Calculated properties

| Crystal | System | Method | Remark | Upper limit of log10 k∞ (k∞ in s⁻¹) at 200 °C | Upper limit of log10 k∞ (k∞ in s⁻¹) at 300 °C | Upper limit of log10 k∞ (k∞ in s⁻¹) at 400 °C |
|---|---|---|---|---|---|---|
| gas-phase reaction GaF(OH)2 → Ga(OH)2 + F | - | a collision-limit estimate on ωB97M-V//PBE0-D3(BJ) | not checked against measurements | -39.8 | -29.9 | -22.9 |
| gas-phase reaction Sb(NHMe)3 → Sb(NHMe)2 + NHMe | - | a collision-limit estimate on r²SCAN-D4//PBE0-D3(BJ) | not checked against measurements | -6.6 | -2.1 | 1.1 |
| gas-phase reaction Cu(hfac)(CNMe) → Cu(hfac) + CNMe | CNMe: methyl isocyanide, hfac: hexafluoroacetylacetonato | a collision-limit estimate on r²SCAN-D4//PBE0-D3(BJ) | not checked against measurements | -8.4 | -3.9 | -0.8 |
| the gas-phase reaction Cr(CO)5(NMe3) → Cr(CO)4(NMe3) + CO | - | a collision-limit estimate on PBE0-D3(BJ) | not checked against measurements | 2.6 | 5.5 | 7.5 |
| gas-phase reaction ZnCl(NEtMe) → Zn(NEtMe) + Cl | - | a collision-limit estimate on r²SCAN-D4//PBE0-D3(BJ) | not checked against measurements | -31.9 | -23.3 | -17.3 |
| gas-phase reaction SnHI3 → SnI3 + H | - | a collision-limit estimate on CCSD(T)//PBE0-D3(BJ) | not checked against measurements | -12.8 | -7.6 | -4.0 |
| gas-phase reaction SbMe2F → SbMe2 + F | - | a collision-limit estimate on ωB97M(2)//PBE0-D3(BJ) | not checked against measurements | -33.7 | -24.9 | -18.8 |
| gas-phase reaction Hf(OMe)4(py) → Hf(OMe)4 + pyridine | py: pyridine | a collision-limit estimate on ωB97M(2)//PBE0-D3(BJ) | not checked against measurements | 10.7 | 12.0 | 12.9 |
| gas-phase reaction [Sr(Me-amd)2]2 → 2 Sr(Me-amd)2 | Me-amd: N,N'-dimethylacetamidinato | a collision-limit estimate on r²SCAN-D4//PBE0-D3(BJ) | not checked against measurements | -0.9 | 2.6 | 5.1 |
| the gas-phase reaction Sc(Me-amd)3 → Sc(Me-amd)2 + Me-amd | Me-amd: N,N'-dimethylacetamidinato | a collision-limit estimate on ωB97M-V//PBE0-D3(BJ) | not checked against measurements | -29.5 | -20.7 | -14.6 |
| gas-phase reaction Zr(OMe)3(OtBu) → Zr(OMe)2(OtBu) + OMe | - | a collision-limit estimate on ωB97M(2)//PBE0-D3(BJ) | not checked against measurements | -31.9 | -22.8 | -16.4 |
| gas-phase reaction In(OtBu) → In + OtBu | - | a collision-limit estimate on CCSD(T)//PBE0-D3(BJ) | not checked against measurements; spin-orbit coupling is treated only roughly | -22.4 | -15.6 | -10.9 |